First-principles data

amorphous GaZnO_x (Ga/Zn = 2/1), O atom (bonded to 1 Ga and 2 Zn; to 1 Ga and 3 Zn without the defect; 3.19 Å from the defect) at interstitial H (charge -1; as a hydroxyl; nearest metals Ga at 2.4 Å, Zn at 2.5 Å, Zn at 3.1 Å, Ga at 3.1 Å and Zn at 3.2 Å) by HSE06 on r2SCAN geometries (remark: such values missed their lab check; a learned potential made the glass; it may ionize in a larger cell; metals trap two of the electrons) => quadrupole coupling C_Q of ¹⁷O 5.07 MHz
(-111) surface of monoclinic HfO<sub>2</sub>, hydroxylated with 2.3 terminal and 2.3 bridging OH per nm², reaction O-H* + PCl3 → O-PCl2* + HCl (first ligand exchange), 1.31 nm² cell by r2SCAN+rVV10 => change in the cell's outward dipole (after the step, with any gaseous product gone, from the surface before the step) -0.01 e Å
α-quartz SiO<sub>2</sub>(0001) slab at a geminal hydroxyl coverage of 9.7 OH/nm², etch step (*O)SiF3 + FNO(g) → *ONO + SiF4(g) (FNO breaking the last Si-O back bond; once the site has reacted with 1 HF), 1.44 nm² cell by transition-state theory on RPBE//r2SCAN+rVV10 (remark: r2SCAN+rVV10 missed its lab check on barriers; a lower path may exist) => log10 of the rate of crossing the barrier in s⁻¹ (from the gas at 1 Torr, per free site, 25 °C) -26.3, log10 of the rate of crossing the barrier in s⁻¹ (from the gas at 1 Torr, per free site, 250 °C) -14.9, log10 of the rate of crossing the barrier in s⁻¹ (from the gas at 1 Torr, per free site, 600 °C) -8.6
aluminum nitride AlN, Al-site Mg adjacent to Al-site Ti, charge -1, spin 1/2, about Cs symmetry, nucleus: Mg with 4 N at 2.01 to 2.07 Å, part of the defect, 3.0 Å from the atom with the most spin by HSE => quadrupole coupling eQVzz/h of ²⁵Mg 6.02 MHz, field-gradient asymmetry η 0.32, net spin on the atom (in its Voronoi cell) 0.003 electrons
4H-SiC (P63mc), Mg on Si's site next to P on C's site, on the quasi-cubic site of C and the quasi-cubic site of Si, net spin 1 μB at charge 0 and 0 μB at charge -1 by r²SCAN => mass-weighted displacement ΔQ between the charge states (0/-1) 0.74 amu^½ Å, largest displacement of an atom between the charge states (0/-1) 0.06 Å
MeOH adsorbed on GaN(0001), with three Cl for every four top Ga atoms, coverage 0.95 per nm², reacted: its O on 1 Ga, Cl came loose from the slab, and in the surface 6 Ga-Cl bonds opened and 2 Ga-Cl bonds formed by rev-vdW-DF2//r2SCAN+rVV10 (remark: not checked against measurements; the slab has an unscreened polarization field; other products may be lower) => reactive adsorption energy from the gas (negative if exothermic) -0.49 eV
Mn guest atoms at the symmetric (11-24)[1-100] tilt boundary of hcp Ru, 1.55 solute atoms per nm² by GGA-PBEsol (remark: the same calculation in r2SCAN missed its lab check; the functionals disagree on the sign) => segregation energy from its most stable site in bulk Ru (negative if bound) (most stable site) 0.01 eV
zinc indium gallium oxide ZnInGaO<sub>4</sub> (R3m, No. 160), In-site Au, ordered model, neutral by HSE (remark: its small supercell probably lowers the symmetry) => on-site force constant of Au (softest direction) 14.5 eV/Å², on-site force constant of Au (intermediate direction) 34.3 eV/Å², on-site force constant of Au (stiffest direction) 36.7 eV/Å²
reaction Ir(EtCp)(cod)* + O* → Ir(EtCp)* + cyclo[CH(O)CH2CH2CHCHCH2CH2CH]* on Ir(100), cod: 1,5-cyclooctadiene by RPBE//rev-vdW-DF2 (remark: this method puts whole depositions too far uphill) => reaction energy (each species adsorbed separately) -2.04 eV
the reaction HF* → F* + H* on Rh(111) precovered with 11.9 F per nm², 1.01 nm² cell by optB88-vdW//rev-vdW-DF2 (remark: the same calculation in rev-vdW-DF2 missed its lab check on clean surfaces' barriers; an adsorbed state may be short-lived; the barrier may be too high, as the path starts above the reactants' lowest state; a lower path, on which other bonds change too, may exist; only an estimate, as no saddle converged) => activation barrier from the adsorbed reactant 2.61 eV